Compound  Symmetry  System  Functional  Remark  Vertical photoionization energy (electron release from charge -1) [eV]
monoclinic HfO2  P21/c  interstitial H next to interstitial H, net spin 0 μB at charge 0 and 1 μB at charge -1  DD-r2SCAN  one charge is never the lowest (negative U); such values missed their lab check  2.20